First-principles data

As3InO9 (space group Cc) by DFT-r2SCAN -> average volume per atom 14.7 A^3/atom
Mg4V2O9 (space group P-3c1) by DFT-r2SCAN -> electronic dielectric permittivity εel (r2SCAN meta-GGA) 4.56
GeSSe (space group C2/c) by DFT-r2SCAN -> electronic dielectric permittivity εel (r2SCAN meta-GGA) 5.52
Cd8GaP15 (space group P1) by r²SCANh -> average volume per atom 23.5 A^3/atom
NW (space group P6_3/mmc) by DFT-r2SCAN -> density 16.35 g/cm3, formation energy with respect to competing phases 233 meV atom⁻¹, cohesive energy Ec 6.63 eV atom⁻¹, electronic density of states at the Fermi level N(EF) 0.38 per eV per atom; vs observed: NW (hexagonal, P-6m2): density 15940 kg/m³
Nd3O16Pa4Pm (space group P-4m2) by DFT-r2SCAN (remark: 4f moments left out) -> magnetic moment per atom 0.00 Bohr magnetons per atom
MoW4 (space group I4/mmm), (105) slab by DFT-r2SCAN -> work function φ 4.82 eV
Ti4Au2Al3 (space group I4/mmm) by DFT-r2SCAN -> bulk modulus B0 125 GPa